Calculated properties

1. CH3NH2 adsorbate on Ni(111): rev-vdW-DF2 (remark: this method missed its lab check) adsorption energy E_ads (negative = bound) -1.15 eV, formation energy w.r.t. CH4(g) + NH3(g) + H2(g) -0.11 eV
2. SiMe3(NEt2) adsorbed on 4H-SiC(0001), with one OH on each top Si atom, molecular adsorbate, areal density 1.02 nm⁻²: rev-vdW-DF2//r²SCAN+rVV10 (remark: not checked against measurements; an idealized termination) adsorption energy (negative if bound) -0.51 eV
3. AlMeCl2 adsorbed on fluorinated monoclinic HfO2(-111), with 18.3 F per nm², coverage 0.76 per nm², intact: ωB97M-V//r²SCAN+rVV10 (remark: not checked against measurements; counts from the monomer, though the vapour can be largely dimers; the surface is metastable, as it has a lower form; a bond of the surface opens) adsorption energy (negative if bound) -1.67 eV
4. hydrogen atom bound to the bare cobalt(0001) surface, 1.19 adsorbates per nm²: RPBE (remark: the same calculation in r2SCAN+rVV10 missed its lab check) adsorption energy (negative if bound) -2.65 eV, adsorption energy relative to ½ H2 -0.36 eV
5. SiCl(CH3)3 adsorbate on Mo(110): rev-vdW-DF2 (remark: this method missed its lab check) adsorption energy E_ads (negative = bound) -0.68 eV, ΔE_form (ref. CH4(g), SiH4(g), HCl(g), H2(g)) -1.03 eV
6. CO adsorbate on Ru(0001): RPBE//rev-vdW-DF2 (remark: the same calculation in rev-vdW-DF2 missed its lab check) adsorption energy E_ads (negative = bound) -1.65 eV, formation energy w.r.t. CH4(g) + H2O(g) + H2(g) 1.07 eV
7. HCHO on Si(100)-(2×1) with each dimer atom capped by a single H, molecular adsorbate, areal density 0.85 nm⁻²: RPBE-D3//r²SCAN+rVV10 (remark: not checked against measurements; at best metastable, as a reacted form is lower in r2SCAN+rVV10) adsorption energy (negative if bound) -0.18 eV
8. adsorption of NH3 on bare hexagonal La2O3(0001), molecular adsorbate, areal density 0.83 nm⁻²: RPBE-D3//r²SCAN+rVV10 adsorption energy (negative if bound) -0.56 eV
9. H2* on Rh(211) with C5H5 preadsorbed at 2.2 nm⁻², in-plane cell area 1.78 nm²: r²SCAN+rVV10//rev-vdW-DF2 (remark: the same calculation in rev-vdW-DF2 missed its lab check on clean surfaces; the layer rearranges into a higher form than its reference, and a lower one may exist; it may split as it lands; the slab's lower magnetic state isn't used) adsorption energy E_ads (negative = bound) -0.32 eV
10. TaCl5 on α-cristobalite SiO2(101) with 2.4 trimethylsiloxy and 2.4 OH groups per nm², molecular adsorbate, areal density 0.61 nm⁻²: ωB97M-V//r²SCAN+rVV10 (remark: not checked against measurements; distant slab atoms move, so it may depend on the cell's size; one of several forms of this termination) adsorption energy (negative if bound) -1.09 eV
11. H2S adsorbed on fluorinated wurtzite ZnO(10-10), with 11.9 F per nm², coverage 0.75 per nm², intact: RPA@PBEsol//r²SCAN+rVV10 (remark: not checked against measurements; the surface is metastable, as it has a lower form; a bond of the surface opens) adsorption energy (negative if bound) -0.61 eV
12. CH3CH(CH3)CH3 on N-terminated ε-TaN(10-11): optB88-vdW//rev-vdW-DF2 (remark: the same calculation in rev-vdW-DF2 missed its lab check) adsorption energy E_ads (negative = bound) -0.77 eV, E_form using CH4 gas and H2 gas as references 1.13 eV
13. EtCOOH adsorbed on bare Cu2O(111), molecular adsorbate, areal density 0.81 nm⁻²: r²SCAN+rVV10 adsorption energy (negative if bound) -1.65 eV
14. hydrogen atom bound to the bare titanium(0001) surface, 0.84 adsorbates per nm²: rev-vdW-DF2 (remark: the same calculation in r2SCAN+rVV10 missed its lab check; the program warned about an electronic state) adsorption energy (negative if bound) -3.51 eV, adsorption energy relative to ½ H2 -1.08 eV
15. adsorbed CH2CO on the Si-terminated (011) facet of IrSi (axes chosen so that b < a < c): rev-vdW-DF2 (remark: this method missed its lab check) adsorption energy E_ads (negative = bound) -2.06 eV, formation energy w.r.t. CH4(g) + H2O(g) + H2(g) 1.80 eV
16. enol form of acetylacetone adsorbed on the clean In0.5Ga0.5As(110) surface, molecular adsorbate, areal density 0.69 nm⁻²: rev-vdW-DF2//r²SCAN+rVV10 (remark: the same calculation in r2SCAN+rVV10 missed its lab check; the alloy is an ordered stand-in) adsorption energy (negative if bound) -0.83 eV